First-principles data

r2SCAN+rVV10//rev-vdW-DF2 run on the reaction Al(C2H5)3F* + TaF4* → Al(C2H5)2F* + Ta(C2H5)F4* on Al-terminated Al3Ta(110) (remark: this method puts whole depositions too far uphill) finished: energy change of the surface reaction, each species adsorbed on its own = -0.64 eV
HSE06 ΔSCF on r2SCAN+rVV10 geometries run on amorphous HfO2 with a surface OH density of 6.7 nm⁻², C atom (bonded to H and 2 C) of intact adsorbed acetylacetone (enol), coverage 0.84 per nm² (remark: not checked against measurements; one small patch, and a learned potential made the glass) finished: ΔE_B(C 1s) relative to gas-phase acacH (C bonded to H and 2 C) = -0.44 eV
ωB97M-V//ωB97X-D3(BJ) run on gas-phase dissociation SnH2(thf) → SnH2 + THF, thf: tetrahydrofuran (remark: not checked against measurements) finished: bond dissociation energy at 0 K = 0.71 eV
PBE0-D3(BJ)//ωB97X-D3(BJ) run on gas-phase reaction between RuOF4 and HCl yielding the addition product Ru(OH)ClF4 (remark: not checked against measurements; a structure keeps a stray imaginary mode; spin-contaminated) finished: singlet TS enthalpy relative to isolated reactants (T = 298 K) = 126.5 kJ mol⁻¹
PBE0-D3(BJ)//ωB97X-D3(BJ) run on gas-phase DEA reaction InClBr + e⁻ → InCl + Br⁻ (remark: not checked against measurements) finished: thermochemical threshold E_th(0 K) = -1.78 eV
harmonic transition-state theory on RPBE//rev-vdW-DF2 run on CH2N(a) → HCN(a) + H(a) on the Ru(0001) facet finished: lg(k_fwd/s⁻¹) at 200 °C = 4.3, lg(k_fwd/s⁻¹) at 300 °C = 5.9, lg(k_fwd/s⁻¹) at 400 °C = 7.0, lg(k_rev/s⁻¹) at 300 °C, site-normalised, unit coverages = 6.3
transition-state theory on r2SCAN+rVV10 run on OH-terminated amorphous SiO2 (4.1 OH nm⁻²), tetrakis(dimethylamido)zirconium adsorbed, 1.45 nm² cell (remark: not checked against measurements; one patch of a glass that a learned potential made; the slab has a lower form) finished: activation energy for molecular desorption from the Arrhenius equation at 250 °C = 1.30 eV, log₁₀ of the Arrhenius prefactor for desorption of the intact molecule, in s⁻¹, at 250 °C = 21.2, log10 of the rate coefficient for molecular desorption in s⁻¹ at 150 °C = 5.6, log10 of the rate coefficient for molecular desorption in s⁻¹ at 250 °C = 8.6, log10 of the rate coefficient for molecular desorption in s⁻¹ at 350 °C = 10.6, log10 of the rate coefficient for molecular desorption in s⁻¹ at 450 °C = 12.1
HSE06 on r2SCAN geometries run on amorphous In-Ga-Zn oxide (In:Ga:Zn = 1:3:6), Ga atom (bonded to 4 O at 1.86 to 1.88 Å), defect-free, quenched sample 4 (remark: such values missed their lab check; a learned potential made the glass) finished: ⁷¹Ga C_Q = -8.6 MHz